According to HSE06 hybrid DFT, H interstitial near the interface of SiO$_2$ on both c-plane faces of 4H-SiC (model no. 3) (2.0 Å into the amorphous SiO2 from interface 2, the C face, (000-1), of 4H-SiC against SiO2, bonded to 1 C at charge +1, bonded to 1 C at charge -1) (remark: one site in one model; includes a wider rearrangement of the stack; its depth differs with its charge; this method missed its lab check) has a +1/-1 trap level above the valence band edge of 4H-SiC of 1.00 eV, a +1/-1 transition level below the CBM of 4H-SiC of 2.14 eV, an E$_t$ − E$_v$ (+1/-1), a-SiO$_2$ of 3.58 eV and a depth of the (+1/-1) defect level below the conduction band edge of amorphous SiO$_2$ of 3.89 eV.